formula & case & theory & remark & result \\
\hline
elementary step CH$_{3}$NC* → CH$_{2}$NC* + H* on δ-phase Ni$_{2}$Si(100) in the b < a < c axis setting (Ni termination) with Si pre-adsorbed at 15.3 per nm² & cell cross-section 1.05 nm^2 & harmonic transition-state theory on RPBE//rev-vdW-DF2 & the barrier may be too high, as the path starts above the reactants' lowest state; the surface itself rearranges & 200 °C forward rate constant, log10(k/s⁻¹) 2.5; 300 °C forward rate constant, log10(k/s⁻¹) 4.4; 400 °C forward rate constant, log10(k/s⁻¹) 5.7; log10 of the backward rate constant in site⁻¹ s⁻¹ at 300 °C and unit coverages 4.6 \\
gas-phase ligand exchange Sb(N(CH$_{3}$)$_{2}$)3 + Si$_{2}$H$_{6}$ → SbH(N(CH$_{3}$)$_{2}$)2 + CH$_{3}$N(CH$_{3}$)SiH$_{2}$SiH$_{3}$ & - & transition-state theory with Eckart tunneling on PBE0-D3(BJ)//ωB97X-D3(BJ) & not checked against measurements & log10(k$_{∞}$/cm³ molecule⁻¹ s⁻¹) at 100 °C -22.1; log10(k$_{∞}$/cm³ molecule⁻¹ s⁻¹) at 200 °C -20.7; log10(k$_{∞}$/cm³ molecule⁻¹ s⁻¹) at 300 °C -19.8; log10(k$_{∞}$/cm³ molecule⁻¹ s⁻¹) at 400 °C -19.1 \\